DFT results

Q: What does r2SCAN give for an O atom (neighbours Ga at 1.85 Å (which has 4 O), Ga at 1.85 Å (4 O), Zn at 2.01 Å (3 O); 2.92 Å from the defect) at interstitial H (charge -1; as H on metal; nearest metals Zn at 1.7 Å, In at 2.2 Å, In at 2.2 Å, Ga at 2.9 Å and In at 3.3 Å) in underdense amorphous InGaZnO4 of density 4.75 g/cm³ (remark: not checked against measurements; a learned potential made the glass; usually not the lowest form at this charge; includes a lasting rearrangement of the glass; without the cell's charged background, about 0.2 eV higher per unit of positive charge; with the core hole its sign may differ)?
A: The initial-state O 1s binding energy relative to the average for oxygen in the defect-free film is -0.27 eV and the initial-state O 1s core-level binding energy shift relative to the same atom in the defect-free structure is -0.40 eV.